Calculated properties

Ru at the Σ5 (310)[001] symmetric tilt grain boundary in bcc W, most stable site, one solute atom per 0.79 nm² by DFT (r2SCAN) → r_min(Ru–W) measured from the solute 2.52 Å, Bader partial charge of the Ru impurity atom -0.75 e, atomic volume of the Ru solute (Voronoi) 16.5 Å^3